Simulation summary

C1 N3 Np4 (space group Pm3̄m), (100) slab, slab: large by BEEF-vdW, on RPBE's structures -> H adsorption energy (BEEF-vdW) 0.20 eV, N adsorption energy (BEEF-vdW) -1.56 eV, difference in adsorption energies ΔE_ads(H) − ΔE_ads(N) at the BEEF-vdW level 1.76 eV